DFT results

Formula  Functional  Result
S-substitutional In in freestanding ML 2H-MoS2  hybrid DFT (HSE06)  most stable charge with Fermi level in mid gap 0.00 e; highest stable charge 1 e; lowest stable charge -1 e
Zr on W's site in free-standing monolayer 2H-WSe2  rev-vdW-DF2  most stable charge with Fermi level in mid gap -1 e